First-principles data

formula  space group  system  functional  remark  result  experiment
ScHf2Ta3C6  C2/m  -  r²SCAN  -  shear modulus 216 GPa; Young's modulus E 516 GPa  -
divanadium nitride  P42/mnm  -  r²SCAN  the magnetic order is undecided  maximum on-site magnetic moment 0.18 μB; saturation magnetisation μ_0M_s 0.00 T; absolute spin polarisation at the Fermi level 0.00 %; energy of the lowest non-ferromagnetic order relative to the ferromagnetic state 0.0 meV per magnetic atom  -
lutetium borate  Cmcm  -  PBE0  -  computed min. direct gap 6.55 eV; mass density 5.84 g/cm³  LuBO3 (phase not stated): density = 6.9 g/cm³
pyrochlore scandium disilicate  -  (331) face  r2SCAN+rVV10  -  surface energy σ 2.00 J/m2  -
YAg2Zn2(AsO4)3  I41/acd  -  r²SCAN  -  mass density 5.88 g/cm³; E_hull (compound itself excluded from the hull) 46 meV atom⁻¹; cohesive energy 4.38 eV atom⁻¹  -
Sr3HgHf2Zr2O12  R-3  -  a fit to the RPA's screening (on r2SCAN's bands)  -  screening wave vector 1.39 Å⁻¹  -
Mg3GeSb4(BF4)4F18  R3  -  r2SCAN+rVV10  -  bulk modulus B_0 32 GPa  -
Hf(TeO3)2  P21  -  r2SCAN+rVV10  -  shear modulus 31 GPa; Young's modulus E 73 GPa  -